Calculated properties

| Crystal | Space group | Method | Result |
|---|---|---|---|
| Ag3TaSe4 | P-43m, no. 215 | PBEsol | calculated smallest direct gap 2.078 eV |
| ScTaO4 | Cmmm, no. 65 | SG4 | lowest optical phonon at the zone centre (negative if imaginary) 46.69 cm⁻¹; mean electronic relative permittivity 5.318; long-wavelength refractive index (mean over directions) 2.306 |